Q: What does r²SCAN give for tetragonal silver hexafluorotantalate (P42/mcm, tetragonal)?
A: The shear modulus μ is 4 GPa and the modulus of elasticity is 12 GPa.

Task: estimate the r²SCAN result for a monoclinic Ca4Ta2O9(100) slab (P21/c, monoclinic).
Answer: E_surf 1.18 J/m2

Q: What does GGA-PBEsol give for rhombohedral ScTi5NbN7 (R-3m, rhombohedral)?
A: The V/N is 9.7 Å³/atom.

Task: estimate the r²SCAN result for tetragonal SrIrO4 (I41/a, tetragonal).
Answer: density 6.38 g/cm³ and atomisation energy per atom 4.85 eV atom⁻¹

Q: What does HSE06 with spin-orbit coupling give for triclinic Li6Nb2O7 (P-1, triclinic)?
A: The calculated electronic band gap is 1.29 eV.

Q: What does r²SCAN give for Zr24N31 (R3)?
A: The density is 7.01 g/cm³, the energy relative to competing phases is 102 meV atom⁻¹, the atomisation energy per atom is 6.90 eV atom⁻¹ and the density of states at the Fermi level is 0.08 per eV per atom.

Task: estimate the r²SCAN result for Sr3GdSn12O15N (P3).
Answer: V/N 18.6 Å³/atom

Task: estimate the r²SCAN result for Rb2Ti2O5 (Pbam).
Answer: magnetic moment 0.00 μB/atom